Compound, Case, Theory, Remark, Infrared band strength per cell for out-of-plane polarisation [km/mol]
α-cristobalite SiO2(101) with a single-silanol density of 4.9 nm⁻², "band of the O-H stretch of hydrogen-bonded OH bonded to Si (the lower in wavenumber of 2 such; one mode per cell) at the reacting site before the step Ta-O-H* + HfCl4 → Ta-O-HfCl3* + HCl (earlier: TaCl5 binds at O-H and loses Cl as HCl, then H2O replaces the grafted group's Cl with OH, releasing HCl (four times)), slab model with a cell area of 1.6 nm²", rev-vdW-DF2, not checked against measurements, 280